DFT results

barium bismuthate (BaBiO3) (P21/c, #14) by DFT (r2SCAN) → heat of formation -1.93 eV/atom
Fe3Co2Al3 (R3m) by DFT (r2SCAN) → heat of formation -0.25 eV/atom
Sn2In2Ba3Br2 (P63/mmc, #194) by DFT-PBEsol → heat of formation -1.12 eV/atom
IrNiSi2 (Pmn21, #31) by r2SCAN+rVV10 → heat of formation -0.64 eV/atom
Sc8InSe6S6 (C2/m) by DFT (r2SCAN) → heat of formation -1.91 eV/atom
Zr8C2O (C2/m, #12) by DFT (r2SCAN) → heat of formation -0.90 eV/atom
lead dioxide (PbO2) (P4/nmm, #129) by DFT (r2SCAN) → heat of formation -0.47 eV/atom [expt.: PbO2 (plattnerite, P42/mnm): formation enthalpy -277.4 kJ/mol (298.15 K)]
WLaCaLiO6 (Pc, #7) by PBE0 → heat of formation -2.83 eV/atom
CsGe4Nb16Te16 (P4/m, #83) by DFT-PBEsol → heat of formation -0.56 eV/atom
Cs6K6Ge8Ta6Si4O45 (P3, #143) by DFT (r2SCAN) → heat of formation -2.46 eV/atom
SrGe (P212121) by DFT-PBEsol → heat of formation -0.60 eV/atom
potassium trifluorostannate(II) (KSnF3) (P213, #198) by DFT (r2SCAN) → heat of formation -2.62 eV/atom